Simulation summary

Crystal  Symmetry  Case  Method  Remark  Germanium-73 hyperfine tensor eigenvalue closest to zero [MHz]  ⁷³Ge A-tensor principal component (second largest in magnitude) [MHz]  Germanium-73 hyperfine interaction along the principal axis of strongest coupling [MHz]
diamond-cubic germanium  No. 227  Co$_\text{Ge}$ defect, at the measured lattice, charge -2, spin 3/2, about Td symmetry, nucleus: Ge with 4 Ge at 2.44 to 2.46 Å, 10.11 Å from the atom with the most spin, mean of 12 alike  DFT-HSE06  the isotropic part lacks core polarization  -0.81  -0.83  -0.94
rutile germanium oxide  -  As$_\text{Ge}$-N$_\text{O}$ complex, charge +1, spin 1/2, about Cs symmetry, nucleus: Ge with 5 O at 1.86 to 1.88 Å and 1 N at 1.97 Å, 1.97 Å from the atom with the most spin  DFT-HSE06  the isotropic part lacks core polarization  11.1  11.1  12.3
zinc-blende Si$_{0.5}$Ge$_{0.5}$  -  Sn$_\text{Ge}$-H$_\text{i}$ complex, an ordered alloy, charge 0, spin 1/2, about C3v symmetry, nucleus: Ge with 4 Si at 2.40 Å, 4.04 Å from the atom with the most spin, mean of 3 alike  DFT-HSE06  this charge is never the stable one; sensitive to the k-mesh; rough, as it's sensitive to the k-mesh; the isotropic part lacks core polarization  -2.48  -2.68  -7.28
wurtzite aluminium nitride  -  Ge$_\text{Al}$-O$_\text{N}$ complex, charge +1, spin 1/2, about Cs symmetry, nucleus: Ge with 3 N at 1.89 to 1.90 Å, part of the defect and with the most spin  DFT-HSE06  this charge is never the stable one; the isotropic part lacks core polarization  -537  -537  -602